First-principles data

HSE06 on r2SCAN geometries gives a Zn atom (bonded to 4 O; 3.25 Å from the defect) at an O vacancy (charge +2; the missing O was bonded to 2 Ga and 1 Zn; nearest metals Ga at 1.9 Å, Zn at 2.3 Å, Ga at 2.6 Å, Zn at 3.2 Å and Zn at 3.2 Å) in amorphous In-Ga-Zn oxide (In:Ga:Zn = 1:2:1) (remark: such values missed their lab check; a learned potential made the glass; the sign means little, as η is near 1) a ⁶⁷Zn quadrupolar coupling constant C_Q of -29.2 MHz. LAK on r2SCAN geometries gives a Zn atom (bonded to 4 O; 3.12 Å from the defect) at an O vacancy holding one H (charge -1; as H on metal; the missing O was bonded to 2 Ga and 2 Zn; nearest metals Ga at 1.1 Å, Ga at 1.7 Å, Zn at 2.3 Å, Zn at 2.4 Å and Zn at 3.5 Å) in amorphous GaZnO_x (Ga/Zn = 1/1) (remark: such values missed their lab check; a learned potential made the glass; metals trap two of the electrons) a ⁶⁷Zn quadrupolar coupling constant C_Q of 13.6 MHz. DFT (r2SCAN) gives a Zn atom (bonded to 4 O at 1.90 to 2.28 Å) in amorphous oxide with a metal composition of In:Ga:Zn = 1:1:2 (quenched, defect-free, sample ID 8) (remark: such values missed their lab check; a learned potential made the glass) a ⁶⁷Zn quadrupolar coupling constant C_Q of 35.6 MHz and an asymmetry parameter η of the electric field gradient tensor of 0.38. DFT (r2SCAN) predicts that a Zn atom (bonded to 4 O; 3.99 Å from the defect) at interstitial H (charge -1; as H on metal; nearest metals Zn at 1.7 Å, Ga at 1.7 Å, Ga at 3.2 Å, Ga at 3.3 Å and Ga at 3.4 Å) in amorphous GaZnO_x (Ga/Zn = 2/1) (remark: such values missed their lab check; a learned potential made the glass; usually not the lowest form at this charge; includes a lasting rearrangement of the glass) has a ⁶⁷Zn quadrupolar coupling constant C_Q of 20.9 MHz and an asymmetry parameter η of the electric field gradient tensor of 0.73.